DFT results

[r2SCAN meta-GGA] HfCr6P4 in P-6m2: log moment slope with log volume = 2.17, hydrostatic bulk modulus = 134 GPa
[r2SCAN meta-GGA] Ba3Mg4Pd4 in Immm: interband ε2 (3 eV) = 9.8, interband ε2 (5 eV) = 2.7
[r²SCAN+rVV10] La6SbAs2Te3 in C2/m: band centre from the Fermi level (filled shells, Te 5s) = -11.95 eV, electrons per atom (filled shells, Te 5p) = 4.4, band centre from the Fermi level (filled shells, Te 5p) = -3.69 eV
[r2SCAN meta-GGA] CaLaIrGa in Amm2: states at Fermi level with spin-orbit coupling = 0.63 per eV per atom
[r2SCAN meta-GGA] RbCoTiSe3 in P21/m: energy above hull = 2 meV/atom, cohesive energy = 4.07 eV/atom, density = 4.83 g/cm³
[r2SCAN meta-GGA] YO in R-3m: interband ε2 (3 eV) = 2.7, interband ε2 (5 eV) = 1.8
[r2SCAN meta-GGA] La3PdIn11 in P4/mmm: electrons per atom (filled shells, In 5s) = 1.1, band centre from the Fermi level (filled shells, In 5s) = -5.31 eV, electrons per atom (filled shells, In 5p) = 1.8, band centre from the Fermi level (filled shells, In 5p) = -2.73 eV
[r2SCAN meta-GGA] CsPd2F5 in Imma: gap slope with pressure = -41.0 meV/GPa, calculated gap slope with log volume = 1.51 eV, calculated least direct gap slope with log volume = 1.99 eV, log moment slope with log volume = 0.05, hydrostatic bulk modulus = 36.7 GPa
[r²SCAN+rVV10] C12H7Cl3 in P-1: mean electron effective mass = 2.70 electron masses
[r²SCAN+rVV10] Y6AuTe2 in Pnma: nearest neighbours (Y–Au) = 2.98 Å, nearest neighbours (Y–Te) = 3.07 Å
[r²SCAN+rVV10 shifted to the HSE06 gap] Cs2Pb3Br8 in C2/m: refractive index at long wavelengths = 1.90, electronic permittivity = 3.61, refractive index at 589 nm = 1.97, birefringence at long wavelengths = 0.017, birefringence at 589 nm = 0.021, Abbe number = 18
[r²SCAN+U] CdCoFeF6 in P42nm: field gradient Vzz (Fe) = 18.3 ×10²¹ V/m², field gradient's asymmetry (Fe) = 0.25
[r2SCAN meta-GGA] CdSO4·H2O in P21/c: bulk over shear modulus = 1.99, longitudinal sound speed = 4.21 km/s, transverse sound speed = 2.31 km/s, mean sound speed = 2.58 km/s, Debye temperature = 346 K, minimum lattice thermal conductivity = 1.0 W/(m K)
[r2SCAN meta-GGA] La2TaIr4Ge3 in P-4m2: mean Bader charge (La) = 1.59 e, mean Bader charge (Ta) = 1.29 e, mean Bader charge (Ir) = -1.24 e, mean Bader charge (Ge) = 0.16 e
[r²SCAN+U] Y2VO5 in C2/c: field gradient Vzz (V) = 5.17 ×10²¹ V/m², field gradient's asymmetry (V) = 0.93, quadrupole coupling size (V) = 6.50 MHz, highest NQR line (V) = 1.26 MHz
[r2SCAN meta-GGA] Y7RhS5 in Cmcm: mean Bader charge (Y) = 1.62 e, mean Bader charge (Rh) = -2.88 e, mean Bader charge (S) = -1.69 e